Li5NdB16O28 (P1) by r2SCAN, Reuss's bound at 300 K -> r2SCAN Reuss-averaged bulk modulus at 300 K 48.3 GPa